rev-vdW-DF2 predicts that CHOH on the Al/Cu-terminated η2-CuAl(001) surface, with a the longest and b the shortest cell axis has a net Bader charge on the adsorbate of -1.50 e, a work function change on adsorption (one adsorbate per 1.23 nm²) of -0.19 eV and a highest harmonic wavenumber of the adsorbate of 3537 cm-1. r²SCAN+rVV10 gives an MFM capacitor at V = 0 (film: Pca21 Hf0.5Zr0.5O2 (001), both electrodes: IrO2 (100) with O termination) (8 cation planes thick, ordered alloy, rutile IrO2 strained to fit the film, abrupt single-domain model, polarization counted from cubic fluorite, with 1/2 O added for each outermost cation at its top interface, polarized toward the top interface, at the interface that the polarization points toward) (remark: not checked against measurements; an electrode reconstructed; the film reconstructed here) an areal density of contacts from the film's O to the electrode's Ir of 8.8 per nm², a shortest length of contacts from the film's O to the electrode's Ir of 1.85 Å, a mean length of contacts from the film's O to the electrode's Ir of 1.99 Å, an areal density of contacts from the film's Hf to the electrode's O of 5.0 per nm², a shortest length of contacts from the film's Hf to the electrode's O of 2.11 Å and a mean length of contacts from the film's Hf to the electrode's O of 2.28 Å. PBE0-D3(BJ)/SMD//B3LYP-D4 with 12 explicit outer waters gives the aqueous equilibrium [Cd(SO4)(H2O)5] + SO4²⁻ ⇌ [Cd(SO4)2(H2O)4]²⁻ + H2O (ligand, in any protonation state: sulfate) (remark: the same calculation in ωB97M-V/SMD missed its lab check; the method's mean absolute error on like measurements is 3.3 log units) a log10 of the binding constant at 25 °C of -0.3. r²SCAN+rVV10 gives N at the Se position (N_Se) in Ge4Se3S (P-1) (chemically ordered alloy, 2i site, 3 Ge neighbors, mean bond length 2.56 Å) a unpaired electrons (charge 0) of 1 and a unpaired electrons (charge -1) of 0.0. HSE06 on r²SCAN+rVV10 geometries predicts that wurtzite-structure AlN containing 4.17 at.% gallium and 4.17 at.% yttrium relative to total cations (zero stress, single Al44Ga2Y2N48 SQS, lowest-energy unconstrained switching path found, 48 f.u. reversed) has a calculated band gap (at the transition state) of 4.7 eV. r²SCAN ΔSCF on r²SCAN+rVV10 geometries gives an N atom (in C4H13N2Si; bonded to 2 C and Si, and to In of the surface) of the adsorbed product of the step O-H* + SiH(NMe2)3 → O-SiH(NMe2)2* + HNMe2 on hydroxylated cubic bixbyite In2O3(111) (3.4 bridging OH/nm²) (surface coverage 0.56 nm⁻²) (remark: not checked against measurements; the product may have lower forms) a core-level N 1s binding-energy shift (relative to N bonded to 2 C and Si in gaseous SiH(NMe2)3) of -0.30 eV, an initial-state part of the N 1s shift (relative to N bonded to 2 C and Si in gaseous SiH(NMe2)3) of 1.15 eV and a final-state (screening) part of the N 1s shift (relative to N bonded to 2 C and Si in gaseous SiH(NMe2)3) of -1.45 eV. BEEF-vdW on rescaled rev-vdW-DF2 geometries gives As substituting for one Al atom at a depth of 2.9 Å in Al-terminated NiAl(100) (remark: the same calculation in rev-vdW-DF2 missed its lab check on pure metals; reference state: run without spin, though it may be magnetic) a segregation energy (from the like site 5.7 Å deep, negative if this site is favored) of -0.03 eV. r²SCAN with a full core hole predicts that an O atom (of a hydroxyl; neighbours Ga at 1.96 Å (which has 5 O), Ga at 1.97 Å (5 O); H at 1.005 Å; 1.01 Å from the defect) at interstitial H (charge +1; as a hydroxyl; nearest metals Ga at 2.3 Å, Ga at 2.4 Å, Ga at 2.5 Å, Ga at 2.6 Å and Ga at 3.4 Å) in a-GaZnO (Ga:Zn = 5:1) (broadening of 1 eV, energy axis shifted so the ZnO peak matches experiment) (remark: such values missed their lab check; a learned potential made the glass; includes a lasting rearrangement of the glass) has a peak energy of the O K-edge absorption (5th of 5 peaks) of 546.1 eV. DFT (LDA) gives an antiparallel bilayer of CdI2-type ZnCl2 on PtS2 in AbC CbA stacking (sites lettered from the bottom, anions in capitals, strained to a common lattice) (remark: not checked against measurements) an energy relative to AbC AcB stacking of 46.31 meV per unit cell, an interlayer spacing between the facing atomic planes of 3.595 Å and an electrostatic potential step (vacuum above minus below) of 78.4 mV. DFT-r2SCAN predicts that substoichiometric antipolar Pbca ZrO2 missing 1.56% of its oxygen atoms, with the vacancies uncompensated (Zr32O63 cell, energetically most favorable orientation of this phase when held to the polar phase's (001) plane at 0% equibiaxial strain) (remark: not checked against measurements) has a shortest edge of the pseudocubic cell of 5.046 Å, a middle edge of the pseudocubic cell of 5.073 Å and a longest edge of the pseudocubic cell of 5.284 Å. PBEsol on HSE06 geometries gives Fe at the Hf position (Fe_Hf) in hafnium zirconium oxide (HfZrO4) (Pc) (polar orthorhombic phase, Hf and Zr in alternate (001) planes, charge +1, spin 5/2, about C1 symmetry, nucleus: Zr with 7 O at 2.03 to 2.25 Å, 3.31 Å from the atom with the most spin) (remark: a lower, rearranged state exists; not a gapped ground state in this method) a net spin on the atom (in its Voronoi cell) of 0.005 electrons. DFT-r2SCAN predicts that Mn at an interstitial site (Mn_i) in vanadium aluminum carbide (V2AlC) (P63/mmc) has a magnetic moment of Mn of 2.40 μB, a relaxation volume of 14.1 Å³, a shortest Mn-Al distance of 2.18 Å and a shortest Mn-V distance of 2.45 Å. DFT-r2SCAN predicts that an SnS-type monolayer of Si2SSe (Si and S above, Si and Se below) (in a form with no polar shift, on its own relaxed lattice) (remark: not checked against measurements; the gap closes away from the polar form, so it's sensitive to the k-mesh; the gap closes, so it's sensitive to the k-mesh) has an energy relative to the polar form of 450.63 meV per 4-atom cell. rev-vdW-DF2 gives N2 adsorbed on Rh(111) precovered with 1.3 hfac per nm² (1.57 nm² cell, hfac: hexafluoroacetylacetonate) (remark: this method missed its lab check on clean surfaces; the clean surface's cell may differ in width) a change in adsorption energy from the clean surface (positive if weaker) of -0.06 eV. DD-PBE0 on HSE06 geometries gives Bi on Si's site in Si2N2O (Cmc21) (charge 0, spin 1/2, about C1 symmetry, nucleus: Bi with 1 O at 2.10 Å and 3 N at 2.10 to 2.12 Å, part of the defect, 2.1 Å from the atom with the most spin) a net spin on the atom (in its Voronoi cell) of 0.221 electrons. DFT-PBEsol predicts that H at the Σ13 symmetric tilt grain boundary of bcc W with boundary plane (510) and tilt axis [001] (area per solute atom of 0.77 nm²) (remark: the same calculation in r2SCAN missed its lab check) has a segregation energy from an interstitial site in bulk W (negative if bound) (most stable site) of -1.28 eV. harmonic transition-state theory on RPBE//rev-vdW-DF2 predicts that the reaction Al(CH3)2Cl* → Al(CH3)Cl* + CH3* on Al/Sc-terminated Al3Sc(111) precovered with 10.3 Sc per nm² (1.16 nm² cell) (remark: the surface itself rearranges; the program warned about an electronic state; an adsorbed state may be short-lived; it may split as it lands; the barrier may be too high, as the path starts above the reactants' lowest state; may be too fast, as any rise to the separated fragments isn't counted) has a log10 of the forward rate constant in s⁻¹ (200 °C) of 3.1, a log10 of the forward rate constant in s⁻¹ (300 °C) of 4.9 and a log10 of the forward rate constant in s⁻¹ (400 °C) of 6.2. ωB97M-V//r²SCAN+rVV10 predicts that the reaction Sn* + THF(g) → Sn(THF)* at a top Sn atom (originally bonded to 5 O and 1 F) on fluorinated rutile SnO2(110), with 9.3 F per nm² (1.29 nm² cell) (remark: not checked against measurements; a state may be metastable; sensitive to the slab's thickness) has a reaction energy of the ligand's uptake of 0.61 eV. DFT-r2SCAN predicts that Cu substituting for Si at the coincidence interface of tetragonal WSi2(110) with Ti-terminated TiN(111) (one solute atom per 0.71 nm², matched at 4:9 surface cells, rotated by 0.2°, TiN strained by 1.2% and 0.4%) (remark: not checked against measurements; an idealized interface, with no sites tried inside the TiN; the conductor would break within itself first) has a free-surface segregation energy from a substitutional site in bulk WSi2 (negative if bound) (solute on the WSi2 fracture surface) of -0.44 eV. transition-state theory with Eckart tunneling on ωB97M-V//ωB97X-D3(BJ) gives the gas-phase ligand exchange via proton transfer HfCl4 + (CH3)3CNH2 → Hf((CH3)3CNH)Cl3 + HCl (remark: this method missed its lab check on rates) a log10 of the reaction probability per collision (100 °C, high-pressure limit) of -12.6, a log10 of the reaction probability per collision (200 °C, high-pressure limit) of -11.1, a log10 of the reaction probability per collision (300 °C, high-pressure limit) of -10.1 and a log10 of the reaction probability per collision (400 °C, high-pressure limit) of -9.4. DD-PBE0 on HSE06 geometries gives Hf at the Ge position paired with Hf at the Ge position (Hf_Ge–Hf_Ge) in quartz-type GeO2 (+1 charge state, S = 1/2, symmetry close to C1) (remark: a lower, rearranged state exists) a net spin on all the Ge atoms of 0.00 electrons, a net spin on all the Hf atoms of -0.03 electrons and a net spin on all the O atoms of 1.03 electrons. rev-vdW-DF2//r²SCAN+rVV10 predicts that the reaction O-H* + AlMe2Cl → O-AlMe2* + HCl (first ligand exchange) on hydroxylated α-phase Al2O3(0001) at 15.3 bridging OH per nm² (calculated in a cell of 1.37 square nanometers) (remark: not checked against measurements) has an adsorption energy before reaction (negative if bound) of -1.84 eV, a reaction energy (from the separated reactants to the separated products) of -0.29 eV, a reaction energy (from the separated reactants to the separated products, at the best site found) of -0.59 eV, a reaction energy (from the separated reactants to the adsorbed products, before desorption) of -0.86 eV and a desorption energy of the gaseous product of 0.57 eV. r²SCAN+rVV10 gives the etch step CF4(g) → CF3 (on 1 Mg and 1 O) + F (on 1 Mg), with the surface's Mg-O parted (CF4 breaking its C-F bond) on bare (100) surface of MgO (computational cell spanning 1.41 nm² in the surface plane) a zero-point correction to the activation barrier (from the adsorbed state) of -0.08 eV, a zero-point correction to the transition-state energy (relative to the separated reactants) of -0.05 eV, a zero-point correction to the adsorption energy before reaction of 0.02 eV and a zero-point correction to the reaction energy (from the separated reactants to the product) of 0.01 eV. LAK ΔSCF on r²SCAN geometries predicts that a Zn atom (with a share of the trapped electrons; neighbours O at 1.96, 2.01 and 2.04 Å; nearest metal In at 2.61 Å; 1.57 Å from the defect) at an O vacancy (charge 0; the missing O was bonded to 1 In and 3 Zn; nearest metals Zn at 1.6 Å, In at 1.6 Å, Zn at 2.2 Å, Zn at 2.8 Å and In at 3.3 Å) in a-InZnO (In:Zn = 1:2) (remark: not checked against measurements; a learned potential made the glass; it may ionize in a larger cell) has a core-level Zn 2p binding-energy shift (relative to its element's mean in the defect-free film) of -0.20 eV. B3LYP-D4/C-PCM with no outer waters gives aqueous [Ni(NH3)4(H2O)2]³⁺ (octahedral, doublet) a highest harmonic wavenumber of 3810 cm-1. r²SCAN+rVV10 gives the reaction Zr* + 4 F* + 3 Hacnac(g) → ZrF(acnac)3(g) + 3 HF(g) (acnac = 4-iminopent-2-en-2-olate) at the added Zr atom (originally bonded to 6 F) on β-ZrF4(100) with one added ZrF4 unit (simulation cell with a 1.54 nm² cross-section parallel to the surface) (remark: this method missed its lab check on which materials etch) an overall reaction energy per atom removed of 2.47 eV. RPBE-D3//r²SCAN+rVV10 predicts that Sn(NMe2)4 adsorbed on fluorinated anatase TiO2(101), with 5.2 terminal F and 5.2 bridging F per nm² (coverage 0.86 per nm², reacted: its Sn on 2 F, rearranged, and in the adsorbate 1 Sn-N bond opened and 1 N-N bond formed) (remark: not checked against measurements; electrons probably enter the slab's conduction band, so it's sensitive to the cell and method; other products may be lower) has a reactive adsorption energy from the gas (negative if exothermic) of -1.18 eV. rev-vdW-DF2 predicts that Al(CH3CH(CH2)CH3)2Cp adsorbed on Al-terminated D023-ZrAl3(110) (remark: some starts fell apart, so it may be short-lived) has a zero-point energy change on adsorption of -0.03 eV, a net Bader charge on the adsorbate of -0.83 e, a work function change on adsorption (one adsorbate per 2.45 nm²) of -0.22 eV and a highest harmonic wavenumber of the adsorbate of 3149 cm-1. r²SCAN with HSE06 band edges gives Fe at the Hf position (Fe_Hf) in hafnium oxide (HfO2) (Pca21) (remark: this method missed its lab check on levels) a zero phonon line (hole capture at charge -2) of 3.60 eV, a relaxation energy (hole capture at charge -2) of 0.86 eV, a mean phonon energy (hole capture at charge -2) of 68 meV, a lower bound on the Huang Rhys factor (hole capture at charge -2) of 12.7, a classical barrier to nonradiative capture (hole capture at charge -2) of 2.18 eV and an emission width at 300 K (hole capture at charge -2) of 0.61 eV. r²SCAN+rVV10//rev-vdW-DF2 predicts that the reaction AlI3* → AlI2* + I* on Al-terminated γ-TiAl(110) precovered with 3.7 CH3CH(CH3)O per nm² (1.37 nm² of surface per periodic cell) (remark: the same calculation in rev-vdW-DF2 missed its lab check on clean surfaces' barriers; the surface itself rearranges; the layer rearranges into a higher form than its reference, and a lower one may exist; it may split as it lands; the saddle has no imaginary mode on a rigid slab; the search may have missed a lower arrangement of the layer; the barrier may be too low, as DFT didn't follow the whole path; an earlier saddle may be higher; the slab's lower magnetic state isn't used) has an activation barrier from the adsorbed reactant of 0.27 eV. rev-vdW-DF2 predicts that the band of the Si-O stretch of OH bonded to Hf and Si (one mode per cell) at the reacting site after the step O-HfCl3* + HCOOH → O-HfCl2(O2CH)* + HCl (earlier: HfCl4 binds at O-H and loses Cl as HCl) on α-cristobalite SiO2(101) surface with 4.9 single silanol groups per nm² (cell covering 1.6 square nanometres) (remark: the product may have lower forms) has a mean length of the stretching bonds of 1.693 Å. r²SCAN+rVV10 gives a tetragonal PbTiO3(001) thin film (space group P4mm) with chromium (001) top and bottom electrodes shorted together (16 cation planes thick, ending in TiO2 below and PbO above, bcc Cr strained to fit the film, abrupt single-domain model, polarized toward the top interface, planes counted from the interface that the polarization points away from) (remark: not checked against measurements) a mean cation Bader charge in cation plane 7 of 2.29 e, a mean cation Bader charge in cation plane 8 of 1.43 e, a mean cation Bader charge in cation plane 9 of 2.29 e, a mean cation Bader charge in cation plane 10 of 1.43 e, a mean cation Bader charge in cation plane 11 of 2.29 e and a mean cation Bader charge in cation plane 12 of 1.43 e.